First-principles data

Compound	System	Method	Remark	(+1/-1) transition level below the conduction band minimum (most stable site for each charge state, hydride only for charge -1) [eV]	+1/-1 transition level depth below the conduction band edge, from the global-minimum site of each charge state [eV]
low-density a-InGaZnO4 (5.53 g/cm³) with interstitial H	168-atom sample no. 8	HSE06	a learned potential made the glass; not checked against measurements; the RPA puts such levels lower in energy	-0.72	-0.34